First-principles data

| Compound | Symmetry | Functional | Remark | Enthalpy of mixing ΔH_mix from the P21/m end members Ca2ZnNAs and Cd2ZnNAs [meV/atom] |
|---|---|---|---|---|
| Ca3CdZn2N2As2 | No. 6 | r2SCAN meta-GGA | doubtful: the cell and its end members may not have kept one structure | -24.09 |